First-principles data

Compound; Case; Theory; Remark; d(Cl–Ta) [Å]; Height relative to the topmost heavy atom of the surface before adsorption [Å]
bare AlN(10-10); "Cl atom (in Cl4Ta; bonded to Ta) of reacted TaCl5 (split into Cl4Ta (on Al and N) and Cl (on Al)), coverage 1.08 per nm²"; r2SCAN+rVV10; other products may be lower; 2.33; 3.8